When rhombohedral barium titanate is calculated with HSE06, the calculated band gap is 3.80 eV. When BaTiO3 (P4mm) is measured, the band gap is 3.3 eV (n-type).

When LiCu2VSe3S [Cm] is calculated with HLE16, the mean electron mass is 3.14 m_e.

When Sr2Pt3Cu [R-3m] is calculated with PBEsol, the volume is 18.9 Å³/atom.

We ran HSE06+D3(BJ) on trigonal SnHf2S2Se4 [P3m1, no. 156] (-3% biaxial strain parallel to (0001)) and found that its volume is 21.9 Å³/atom.

We ran HISS on CdZnSn2Sb4 [I-4] and found that its calculated smallest direct gap is 0.662 eV and its hole mass (harmonic mean over directions) is 0.086 m_e.

When Zr2S4Br3Cl [P1] is calculated with HSE06+D3(BJ), the volume is 24.5 Å³/atom.

We ran PBEsol on orthorhombic AuCs2Br [Cmcm, no. 63] and found that its volume is 42.7 Å³/atom.

We ran r²SCAN on AuPd [Pmmn] and found that its volume is 16.2 Å³/atom.

We ran r²SCAN+D3(BJ) on trigonal Zr3S2Se4 [P-3m1, no. 164] and found that its volume is 24.6 Å³/atom.

When tetragonal CaSr2BN3 [P4/mmm, no. 123] is calculated with PBEsol (remark: without LO-TO splitting), the top optical phonon is 1688 cm-1.

When rhombohedral Zn3Hg2S4Se [R3m, no. 160] is calculated with PBEsol (remark: without LO-TO splitting), the top optical phonon is 331 cm-1.

We ran PBEsol on monoclinic Al3InN3As [Pm, no. 6] and found that its mean distance from the As site to its 4 nearest neighbours is 2.371 Å.

We ran HSEsol on tetragonal Fe4LaCa3C4 [I4mm, no. 107] and found that its density of states within about 0.4 eV of the Fermi level is 0.352 states/eV per atom and its energy of mixing from CaFeC and LaFeC in the P4/nmm structure is 7.294 meV/atom.

When trigonal Zn3Hg2Cd3S8 [P3m1, no. 156] ((0001) in-plane biaxial strain of -3%, no out-of-plane cell relaxation) is calculated with PBEsol, the calculated band gap is 0.57 eV.

When monoclinic SiWO5 [C2/c, no. 15] is calculated with r²SCAN+D3(BJ), the mean electronic relative permittivity is 4.439 and the long-wavelength refractive index (mean over directions) is 2.107.

We ran PET-MAD-S 1.6 (machine-learned potential) on trigonal In6PSb5 [P3m1, no. 156] and found that its lowest optical phonon at the zone centre (negative if imaginary) is 22.18 cm⁻¹, its mean lattice thermal conductivity at 300 K is 8.808 W/(m K), its lattice thermal conductivity across the c axis at 300 K is 9.272 W/(m K), its lattice thermal conductivity along the c axis at 300 K is 7.880 W/(m K) and its mean lattice thermal conductivity at 300 K with a single isotope of each element is 8.848 W/(m K).

We ran PBEsol on orthorhombic B3N2P [Imm2, no. 44] (+2.4% biaxial strain parallel to (100)) (remark: without LO-TO splitting) and found that its top optical phonon is 936 cm-1.

We ran HLE17 on monoclinic Pb4S3Se [C2/m, no. 12] (remark: doubtful) and found that its mean electron mass is 0.21 m_e.

We ran r²SCAN on cubic V2ZnN4 [Fd-3m, no. 227] and found that its density is 5.302 g/cm³, its mean distance to the nearest neighbour is 1.957 Å, its lattice constant a is 8.240 Å and its mean distance from the V site to its 6 nearest neighbours is 1.967 Å.

We ran r²SCAN on rhombohedral La2BCl [R-3m, no. 166] and found that its volume is 26.0 Å³/atom.

When tetragonal PtNi5Cr2 [I4/mmm, no. 139] is calculated with rev-vdW-DF2, the calculated band gap is 0.00 eV.

When trigonal GaTl2NaF6 [P-3m1, no. 164] is calculated with TASK (remark: doubtful), the hole mass (harmonic mean over directions) is 2.198 m_e.

When orthorhombic copper metasilicate (CuSiO3) [Pmma, no. 51] (under uniaxial strain of +3% in the [010] direction, other dimensions fixed) is calculated with PET-OMat-S+D3(BJ) (machine-learned potential) (remark: not the ground state; without LO-TO splitting), the top optical phonon is 955 cm-1.

We ran WC on cubic MnZrBa2O6 [Fm-3m, no. 225] (remark: not the ground state) and found that its calculated band gap is 1.38 eV.